DFT results

When Rb3Mn2GeBr9 [P-3m1] is calculated with DFT-HSE06, the max. abs. magnetic moment per Mn atom (within atomic spheres) is 4.51 Bohr magnetons.

We ran DFT-HSE06 on brown phase CuNd2BaO5 (remark: 4f moments left out) and found that its max. abs. magnetic moment per Cu atom (within atomic spheres) is 0.69 Bohr magnetons.

When actinium cobalt oxide (Ac3CoO6) [Cmc2_1] is calculated with DFT-HSE06, the max. abs. magnetic moment per Co atom (within atomic spheres) is 2.86 Bohr magnetons and the max. abs. magnetic moment per O atom (within atomic spheres) is 0.26 Bohr magnetons.

When TlAgIrF6 [C2] is calculated with DFT-HSE06, the max. abs. magnetic moment per Ir atom (within atomic spheres) is 0.54 Bohr magnetons.

When cesium gallium vanadium chloride (Cs2GaVCl6) [Fm-3m] is calculated with DFT-HSE06, the max. abs. magnetic moment per V atom (within atomic spheres) is 1.77 Bohr magnetons.

We ran DFT-HSE06 on FeCoGe2O6 [C2/c] and found that its max. abs. magnetic moment per Fe atom (within atomic spheres) is 3.48 Bohr magnetons and its max. abs. magnetic moment per Co atom (within atomic spheres) is 2.61 Bohr magnetons.

We ran DFT-HSE06 on nickel oxide (Ni5O8) [Imm2] and found that its max. abs. magnetic moment per Ni atom (within atomic spheres) is 1.68 Bohr magnetons and its max. abs. magnetic moment per O atom (within atomic spheres) is 0.13 Bohr magnetons.

When potassium thallium iron chloride (KTlFe2Cl8) [C2/m] is calculated with DFT-HSE06, the max. abs. magnetic moment per Fe atom (within atomic spheres) is 3.94 Bohr magnetons and the max. abs. magnetic moment per Cl atom (within atomic spheres) is 0.14 Bohr magnetons.

When strontium rhodium fluoride (SrRhF6) [Fm-3m] is calculated with DFT-HSE06, the max. abs. magnetic moment per Rh atom (within atomic spheres) is 0.62 Bohr magnetons.

When LiFe(HPO3)2 [I-42d] is calculated with DFT-HSE06, the max. abs. magnetic moment per Fe atom (within atomic spheres) is 4.10 Bohr magnetons.

We ran DFT-HSE06 on rubidium fluoride (RbF2) [I4/mmm] and found that its max. abs. magnetic moment per F atom (within atomic spheres) is 0.48 Bohr magnetons.

We ran DFT-HSE06 on SrAuTeO6 [C2] and found that its max. abs. magnetic moment per Au atom (within atomic spheres) is 0.34 Bohr magnetons and its max. abs. magnetic moment per O atom (within atomic spheres) is 0.23 Bohr magnetons.

When BaYMn2O6 [C2/m] is calculated with DFT-HSE06, the max. abs. magnetic moment per Mn atom (within atomic spheres) is 3.13 Bohr magnetons.

We ran DFT-HSE06 on VKO2Cl [P2_1/m] and found that its max. abs. magnetic moment per V atom (within atomic spheres) is 0.71 Bohr magnetons.

When Cu3NiO6H6Br2 [R-3m] is calculated with DFT-HSE06, the max. abs. magnetic moment per Ni atom (within atomic spheres) is 1.73 Bohr magnetons and the max. abs. magnetic moment per Cu atom (within atomic spheres) is 0.77 Bohr magnetons.

When lithium chromium oxide (Li2CrO2) [Immm] is calculated with DFT-HSE06, the max. abs. magnetic moment per Cr atom (within atomic spheres) is 2.92 Bohr magnetons.